{"formula": "ordered Sc0.375In0.375Al0.25N", "sg": "P2/m", "case": "-3% strain along the [010] axis, no transverse cell relaxation", "xc": "PET-OMAD-S (machine-learned potential)", "strain energy E_s [meV per atom]": 12.96, "stress along the uniaxial loading direction (positive for tension) [GPa]": -12.98}
{"formula": "Ga3NAs2", "sg": "I-4m2", "case": "(001)-plane biaxial strain: +1%", "xc": "PBEsol", "strain energy E_s [meV per atom]": 1.606, "direction-averaged in-plane stress σ_ip (positive for tension) [GPa]": 1.407}
{"formula": "ordered Hg0.25Mg0.75Se0.75Te0.25", "sg": "P3m1", "case": "(11-20)-plane biaxial strain: +1.2%", "xc": "r²SCAN+D3(BJ)-ATM", "strain energy E_s [meV per atom]": 1.688, "direction-averaged in-plane stress σ_ip (positive for tension) [GPa]": 0.808}
{"formula": "AlSb", "sg": "F-43m", "case": "+1.6% biaxial strain in the (110) plane", "xc": "LDA", "strain energy E_s [meV per atom]": 5.066, "direction-averaged in-plane stress σ_ip (positive for tension) [GPa]": 1.785}